First-principles data

Q: What does HSE06 give for Ag2GaAlSe2S2 in #5?
A: The theoretical least direct gap is 2.28 eV, the density is 4.78 g/cm³ and the energy above competing phases is 25 meV/atom.

Q: What does r²SCAN+U give for Mg5ZnO6 in #12?
A: The volume is 9.4 Å³ per atom.

Task: estimate the PBEsol result for Ti2Nb3 in I4/mmm.
Answer: theoretical band gap 0.00 eV

Task: estimate the r2SCAN result for the (210) surface of Cu7Zn9 in Pm-3m.
Answer: surface energy 1.45 J/m²